## the reaction SiH4* → SiH3* + H* on Si-terminated CoSi2(111) precovered with 3.4 acac per nm², 1.49 nm² cell, acac: acetylacetonate
RPBE//rev-vdW-DF2 results
remark: the surface itself rearranges; the layer rearranges into a lower form than its reference; the layer has a lower arrangement that the search missed; counts from the reactant's rearranged layer; the top may be too high, as its layer is in a higher form than the reactant's
activation energy (E_a) relative to the adsorbed reactant state: 1.95 eV

## the reaction Ru(CH3CH(CH2)CH3)F4* → Ru(CH3C(CH2)CH3)F4* + H* on Al/Ru-terminated RuAl(110)
rev-vdW-DF2 results
remark: this method missed its lab check
activation energy (E_a) relative to the adsorbed reactant state: 0.77 eV

## elementary step SiHCl3* → SiCl3* + H* on the Si-precovered (15.8 per nm²) Si-terminated PtSi(011) surface, axes b < a < c, A = 1.58 nm²
optB88-vdW//rev-vdW-DF2 results
remark: the same calculation in rev-vdW-DF2 missed its lab check on clean surfaces' barriers; the saddle has no imaginary mode on a rigid slab; the search may have missed a lower arrangement of the layer
activation energy (E_a) relative to the adsorbed reactant state: 0.72 eV
apparent activation barrier, referenced to the gas-phase reactant: 0.19 eV

## SiH3N(CH3)2* → SiH2N(CH3)2* + H* step on Si-terminated NiSi2(111) at a CO precoverage of 7.8 nm⁻², A = 1.15 nm²
r²SCAN+rVV10//rev-vdW-DF2 results
remark: the same calculation in rev-vdW-DF2 missed its lab check on clean surfaces' barriers; the surface itself rearranges; an adsorbed state may be short-lived; the layer has a lower arrangement that the search missed; the layer is metastable
activation energy (E_a) relative to the adsorbed reactant state: 0.76 eV

## the reaction Mo(HCl)(NH)* → Mo(NH)* + HCl* on Mo/N-terminated β-Mo2N(001)
optB88-vdW//rev-vdW-DF2 results
remark: the same calculation in rev-vdW-DF2 missed its lab check
activation energy (E_a) relative to the adsorbed reactant state: 0.32 eV

## reaction Cu(hfac)(cod)* → Cu(CF3C(O)CC(CF3)O)(cod)* + H* on Al-terminated θ-CuAl2(001) precovered with 15.9 Al per nm², 1.83 nm² cell, cod: 1,5-cyclooctadiene, hfac: hexafluoroacetylacetonate
RPBE//rev-vdW-DF2 results
remark: the surface itself rearranges
activation energy (E_a) relative to the adsorbed reactant state: 2.69 eV
apparent activation barrier, referenced to the gas-phase reactant: 1.83 eV

## SiH4* → SiH3* + H* step on Si-terminated Mo3Si(110) at a PF3 precoverage of 3.7 nm⁻², A = 1.35 nm²
rev-vdW-DF2 results
remark: this method missed its lab check on clean surfaces' barriers; the layer rearranges into a higher form than its reference, and a lower one may exist
activation energy (E_a) relative to the adsorbed reactant state: 0.20 eV
E_a,rev (from separately adsorbed products): 0.04 eV
apparent activation barrier, referenced to the gas-phase reactant: -0.82 eV
TS energy shift, covered minus clean surface, gas-referenced: 0.38 eV

## elementary step HI_ad → H_ad + I_ad on the Ru(0001) surface in the presence of 2.9 coadsorbed PF3 per nm², A = 1.02 nm²
RPBE//rev-vdW-DF2 results
remark: the saddle is mainly another motion than the bond's breaking
activation energy (E_a) relative to the adsorbed reactant state: 0.06 eV
E_a,rev (from separately adsorbed products): 2.16 eV

## nitrogen loss from adsorbed HfNI (HfNI* → HfI* + N*) on the Hf/N-terminated HfN(100) slab
rev-vdW-DF2 results
remark: this method missed its lab check
activation energy (E_a) relative to the adsorbed reactant state: 3.52 eV

## reaction Ti(CH3NCH2)(N(CH3)2)Cl2* → Ti(N(CH3)2)Cl2* + CH3NCH2* on Si-terminated C49-TiSi2(021) (axes a < c < b)
optB88-vdW//rev-vdW-DF2 results
remark: the same calculation in rev-vdW-DF2 missed its lab check
activation energy (E_a) relative to the adsorbed reactant state: 0.65 eV

## reaction MoCp(CO)2(NO)* → Mo(CO)2(NO)* + (Cp)* on Mo(321) precovered with 10.8 H per nm², A = 1.67 nm²
rev-vdW-DF2 results
remark: this method missed its lab check on clean surfaces' barriers; an adsorbed state may be short-lived; the barrier may be far too high, as the path may not begin at the reactant's lowest pose; only an estimate, as no saddle converged
activation energy (E_a) relative to the adsorbed reactant state: 2.76 eV

## reaction Ir(C2H4)2(acac)* → Ir(C2H4)(acac)* + C2H4* on Ir(111) precovered with 5.6 NH per nm², 1.61 nm² cell, acac: acetylacetonate
rev-vdW-DF2 results
remark: this method missed its lab check on clean surfaces' barriers; the layer has a lower arrangement that the search missed; the layer rearranges into a higher form than its reference, and a lower one may exist; the search may have missed a lower arrangement of the layer
activation energy (E_a) relative to the adsorbed reactant state: 1.05 eV

## dissociation step *CCHCHCHC → *CHCHCHC + *C on the (111) facet of Pt
optB88-vdW//rev-vdW-DF2 results
remark: the same calculation in rev-vdW-DF2 missed its lab check; the barrier may be too low, as DFT didn't follow the whole path
activation energy (E_a) relative to the adsorbed reactant state: 1.75 eV

## the reaction AlCl3* → AlCl2* + Cl* on Al-terminated NiAl(100)
RPBE//rev-vdW-DF2 results
activation energy (E_a) relative to the adsorbed reactant state: 0.24 eV
apparent activation barrier, referenced to the gas-phase reactant: -1.64 eV

## cleavage of MoO2Cl2* into MoO2Cl* + Cl* on a tetragonal MoSi2(112) slab terminated by Si and pre-covered by 6.5 CH3 per nm², A = 1.24 nm²
rev-vdW-DF2 results
remark: this method missed its lab check on clean surfaces' barriers; the surface itself rearranges; the layer rearranges into a higher form than its reference, and a lower one may exist; it may split as it lands; the layer has a lower arrangement that the search missed; may include a further rebuilding of the surface
activation energy (E_a) relative to the adsorbed reactant state: 0.22 eV

## the reaction Ni(CH3N(CH3)CH2CHN(CH3)CH3)Cl2* → NiCl2* + CH3N(CH3)CH2CHN(CH3)CH3* on Ni/Si-terminated NiSi(010) (axes b < a < c)
RPBE//rev-vdW-DF2 results
remark: may include a sideways shift of the top layer, which this method favours; further bonds break past the saddle
activation energy (E_a) relative to the adsorbed reactant state: 0.02 eV

## Al(CH3CH(CH2)CH3)(Cp)* → Al(Cp)* + CH3CH(CH2)CH3* at the Al-terminated Ni2Al3(10-11) surface
optB88-vdW//rev-vdW-DF2 results
remark: the same calculation in rev-vdW-DF2 missed its lab check
activation energy (E_a) relative to the adsorbed reactant state: 0.55 eV

## AlCl3* dissociation to AlCl2* + Cl* on the Al/Rh termination of RhAl(110), Cl-precovered at 5.9 nm⁻², A = 1.01 nm²
RPBE//rev-vdW-DF2 results
remark: an adsorbed state may be short-lived; the saddle has no imaginary mode on a rigid slab; the layer rearranges into a higher form than its reference, and a lower one may exist; the reactant is unbound in this method, so this means little
activation energy (E_a) relative to the adsorbed reactant state: 0.50 eV

## surface reaction Ta(CH3)(NH)Cl* → Ta(NH)Cl* + CH3* on the N termination of ε-phase TaN(10-11)
optB88-vdW//rev-vdW-DF2 results
remark: the same calculation in rev-vdW-DF2 missed its lab check
activation energy (E_a) relative to the adsorbed reactant state: 0.84 eV

## reaction Rh(C2H4)2(acac)* → Rh(CH3C(O)CHC(CH2)O)(C2H4)2* + H* on Rh(211) precovered with 4.5 Si per nm², 1.78 nm² cell, acac: acetylacetonate
rev-vdW-DF2 results
remark: this method missed its lab check on clean surfaces' barriers
activation energy (E_a) relative to the adsorbed reactant state: 0.58 eV
apparent activation barrier, referenced to the gas-phase reactant: -2.34 eV

## dissociation of adsorbed Mo(CH3NCH2) into adsorbed Mo and adsorbed CH3NCH2 on the Si-terminated Mo5Si3(110) surface
rev-vdW-DF2 results
remark: this method missed its lab check
activation energy (E_a) relative to the adsorbed reactant state: 1.53 eV

## cleavage of SiH2I2* into SiHI2* + H* on a tetragonal WSi2(112) slab terminated by Si and pre-covered by 4.8 CH3 per nm², A = 1.24 nm²
optB88-vdW//rev-vdW-DF2 results
remark: the same calculation in rev-vdW-DF2 missed its lab check on clean surfaces' barriers; the surface itself rearranges; the layer rearranges into a higher form than its reference, and a lower one may exist
activation energy (E_a) relative to the adsorbed reactant state: 1.09 eV
E_a,rev (from separately adsorbed products): 1.27 eV
apparent activation barrier, referenced to the gas-phase reactant: 0.64 eV

## bond scission in Nb(CH3)3Cl2* to give Nb(CH3)2Cl2* and CH3* on Si-terminated NbSi2(10-12) with a pre-existing H adlayer of 9.8 atoms per nm², A = 1.53 nm²
RPBE//rev-vdW-DF2 results
remark: the layer rearranges into a higher form than its reference, and a lower one may exist; the reactant is unbound in this method, so this means little
activation energy (E_a) relative to the adsorbed reactant state: 0.12 eV